| Crystal | System | Method | Remark | Result |
|---|---|---|---|---|
| tetragonal (P42/nmc) Hf0.5Zr0.5O2 with uncompensated O vacancies on 4.69% of the O sites | relaxed lattice parameters and positions (zero stress), one Hf16Zr16O61 SQS, no configurational averaging | r2SCAN+rVV10 | - | crystallographic density 8.308 g/cm³; effective polar-mode frequency 184 cm⁻¹ |
| tetragonal (P42/nmc) HfO2 with Fe on 12.5% of the cation sites and compensating vacancies on 3.12% of the O sites | stress-free, one quasi-random Hf28Fe4O62 cell | r2SCAN+rVV10 | the tetragonal cell is distorted, and is tetragonal only on average | crystallographic density 9.876 g/cm³; effective polar-mode frequency 275 cm⁻¹ |
| am-Ga2O3 | Ga atom (bonded to 5 O; to 4 O without the defect; 3.93 Å from the defect) at an O vacancy holding one H (charge -1; as H on metal; the missing O was bonded to 3 Ga; nearest metals Ga at 1.6 Å, Ga at 1.6 Å, Ga at 2.1 Å, Ga at 3.3 Å and Ga at 3.4 Å) | r²SCAN | not checked against measurements; a learned potential made the glass; metals trap two of the electrons, and in HSE06 such forms are almost never as stable as charge +1; without the cell's charged background, about 0.2 eV higher per unit of positive charge; with the core hole its sign may differ | initial-state Ga 1s core-level binding energy shift relative to the Ga average in the defect-free film 0.04 eV; Ga 1s binding energy shift without final-state effects, relative to the same atom in the absence of the defect 0.04 eV |
| polar orthorhombic (Pca21) HfO2 with Ti on 6.25% of the cation sites | on a (001) polar-phase template at -1% epitaxial strain, in its own energetically favored orientation, one Hf30Ti2O64 quasirandom configuration | r2SCAN+rVV10 | - | Q_Bader(Ti), mean 2.36 e; Q_Bader(Hf), mean 2.73 e; Q_Bader(O), mean -1.35 e |
| Sr-substituted polar orthorhombic HfO2 with Sr on 3.12% of cation sites and 1.56% of the O sites vacant to compensate it | on a (111) polar-phase template at +1% epitaxial strain, in its own energetically favored orientation, one Hf31SrO63 quasirandom configuration | r2SCAN+rVV10 | not checked against measurements | smallest pseudocubic lattice constant 5.044 Å; pseudocubic lattice parameter b_pc, with a_pc ≤ b_pc ≤ c_pc 5.083 Å; longest pseudocubic lattice constant 5.266 Å |
| surface reaction CH3C(O)CHCHCHC_ads → CH3C(O)CHCCHC_ads + H_ads on single-crystal Ru(0001) | - | harmonic transition-state theory on rev-vdW-DF2 | this method missed its lab check on barriers | log₁₀ of the forward rate constant k_f (s⁻¹) at 200 °C 11.3; log₁₀ of the forward rate constant k_f (s⁻¹) at 300 °C 11.7; log₁₀ of the forward rate constant k_f (s⁻¹) at 400 °C 12.0; base-10 logarithm of the per-site reverse rate constant in s⁻¹ at 300 °C and unit coverages 8.0 |
| amorphous In-Ga-Zn oxide (In:Ga:Zn = 1:3:6) | O atom (bonded to 1 In, 1 Ga and 2 Zn at 1.85 to 2.63 Å), defect-free, quenched sample 2 | r²SCAN | such values missed their lab check; a learned potential made the glass | ¹⁷O quadrupole coupling constant (C_Q) 2.85 MHz; electric field gradient asymmetry parameter 0.53 |
| Ca-substituted polar orthorhombic Hf0.5Zr0.5O2 with Ca on 3.12% of cation sites and 1.56% of the O sites vacant to compensate it | (111) thin film under +1% biaxial strain, one quasirandom Zr16Hf15CaO63 supercell | PBEsol | not checked against measurements | tr(ε^S)/3 (static, relative) 25.4; through-thickness static dielectric constant at fixed strain 25.0; mean electronic dielectric constant 5.26; long-axis (a) static dielectric constant, strain-clamped 21.9; ε_22^S (static) 27.5; low-frequency dielectric constant along [001], the polar axis, at constant strain 26.8 |
| the gas-phase dissociative electron attachment e⁻ + CoClBr → CoCl⁻ + Br | - | ωB97M-V//ωB97X-D3(BJ) | not checked against measurements | thermochemical onset at 0 K 2.15 eV |
| I loss from SiI2N(C(CH3)(NCH3))(CH3)* to give SiIN(C(CH3)(NCH3))(CH3)* + I* on the Co/Si-terminated (100) facet of CoSi | - | harmonic transition-state theory on r2SCAN+rVV10//rev-vdW-DF2 | the same calculation in rev-vdW-DF2 missed its lab check on barriers; the saddle has no imaginary mode on a rigid slab; the slab's lower magnetic state isn't used | log₁₀ of the forward rate constant k_f (s⁻¹) at 200 °C 10.9; log₁₀ of the forward rate constant k_f (s⁻¹) at 300 °C 11.3; log₁₀ of the forward rate constant k_f (s⁻¹) at 400 °C 11.6 |
| N_Se in free-standing monolayer 2H-WSe2 under 2% biaxial compressive strain | - | HSE06 | not checked against measurements | neutral-state formation energy with gaseous N2 and solid selenium as the reference phases 1.39 eV |
| amorphous multicomponent oxide with In, Ga and Zn cations in a mole ratio of 1:1:2 | O atom (bonded to 1 In, 1 Ga and 2 Zn; 3.88 Å from the defect) at an O vacancy (charge +2; the missing O was bonded to 2 Ga and 1 Zn; nearest metals Ga at 1.7 Å, Zn at 1.9 Å, Ga at 1.9 Å, Zn at 3.3 Å and In at 3.3 Å) | r²SCAN | not checked against measurements; a learned potential made the glass; the structure isn't a minimum in HSE06; includes a lasting rearrangement of the glass; without the cell's charged background, about 0.2 eV higher per unit of positive charge; with the core hole its sign may differ | initial-state O 1s core-level binding energy shift relative to the O average in the defect-free film 1.15 eV; O 1s binding energy shift without final-state effects, relative to the same atom in the absence of the defect 0.53 eV |
| PH3 adsorbed on the clean Al(111) surface | non-dissociative adsorption, θ = 0.91 nm⁻² | r2SCAN+rVV10 | - | shortest P_ads–Al_surf bond distance 2.52 Å; largest Δd(P-H) on adsorption -0.005 Å |
| tetragonal (P42/nmc) HfO2 co-doped with 3.12 at.% Gd and 3.12 at.% Nb (cation basis) | relaxed lattice parameters and positions (zero stress), one Hf30GdNbO64 SQS, no configurational averaging | HSE06 | the same calculation in r2SCAN+rVV10 missed its lab check | tr(ε^S)/3 (static, relative) 78.9; lowest principal low-frequency permittivity at constant strain, electronic plus ionic 18.3; intermediate principal clamped static permittivity ε^S 93.7; greatest principal value of the static relative permittivity tensor at zero strain change 124.7 |
| single Cu adatom at a B-type step on Cu(111) with Co in every other edge site | - | r2SCAN+rVV10 | this method missed its lab check on metal adatoms; the added element's arrangement is assumed | E_ads at the step foot (vs. free atom, negative = bound) -3.960 eV |
| a-BN (sp²) | one NH3 molecule, deepest energy well in a single cell, centered 2.02 Å from the closest atom of the undisturbed matrix, with a closest contact of 1.62 Å between N and B | r2SCAN on r2SCAN+rVV10 geometries | not checked against measurements; the glass is a bond-switching model; for the intact gas, which may also react with the glass | incorporation energy E_inc (free-gas reference, negative means bound) -1.25 eV |